Simulation summary

At the harmonic transition-state theory on r2SCAN+rVV10//rev-vdW-DF2 level, the dissociation of adsorbed BCl₂ into adsorbed BCl and Cl on B-precovered Mo(110) (23.2 B atoms per nm²) (supercell area of 1.12 nm²) (remark: the same calculation in rev-vdW-DF2 missed its lab check on clean surfaces' barriers) shows a log10 of the forward rate constant in s⁻¹ (200 °C) of 9.6, a log10 of the forward rate constant in s⁻¹ (300 °C) of 10.1, a log10 of the forward rate constant in s⁻¹ (400 °C) of 10.4 and a log10 of the backward rate constant in s⁻¹ (300 °C, per site at unit coverages) of 3.0.
At the harmonic transition-state theory on r2SCAN+rVV10//rev-vdW-DF2 level, the reaction Ru(PhEt)(chd)* → Ru(cyclo[CH2CHCHCHCHCH])(PhEt)* + H* on Ru(0001) (PhEt: ethylbenzene, chd: 1,3-cyclohexadiene) (remark: the same calculation in rev-vdW-DF2 missed its lab check on barriers) shows a log10 of the forward rate constant in s⁻¹ (200 °C) of 0.0, a log10 of the forward rate constant in s⁻¹ (300 °C) of 2.3, a log10 of the forward rate constant in s⁻¹ (400 °C) of 4.0, a log10 of the backward rate constant in s⁻¹ (300 °C, per site at unit coverages) of -20.9 and a log10 of the reaction probability per collision from the gas (300 °C) of 0.0.
At the harmonic transition-state theory on optB88-vdW//rev-vdW-DF2 level, the reaction Rh(hfac)(CO)2* + O* → Rh(CF3C(O)CC(CF3)O)(CO)2* + OH* on Rh(211) (hfac: hexafluoroacetylacetonate) (remark: the same calculation in rev-vdW-DF2 missed its lab check on barriers) shows a log10 of the forward rate constant in s⁻¹ (200 °C, per site at unit coverages) of -10.0, a log10 of the forward rate constant in s⁻¹ (300 °C, per site at unit coverages) of -6.2, a log10 of the forward rate constant in s⁻¹ (400 °C, per site at unit coverages) of -3.6 and a log10 of the backward rate constant in s⁻¹ (300 °C, per site at unit coverages) of -8.0.
At the harmonic transition-state theory on r2SCAN+rVV10//rev-vdW-DF2 level, the elementary step IrCl(CO)₃* + Si* → Ir(CO)₃* + SiCl* on Ir(111) (remark: the same calculation in rev-vdW-DF2 missed its lab check on barriers) shows a log10 of the forward rate constant in s⁻¹ (200 °C, per site at unit coverages) of 7.2, a log10 of the forward rate constant in s⁻¹ (300 °C, per site at unit coverages) of 8.2, a log10 of the forward rate constant in s⁻¹ (400 °C, per site at unit coverages) of 8.9 and a log10 of the backward rate constant in s⁻¹ (300 °C, per site at unit coverages) of 1.7.